Computed values

[LDA] Al3Sc2In2N7 in I4/mmm, +0.75% biaxial strain parallel to (001): theoretical lowest direct bandgap = 0.652 eV
[GW (G₀W₀@PBEsol)] SrSc2HfO6 in P4/mmm: theoretical lowest direct bandgap = 2.835 eV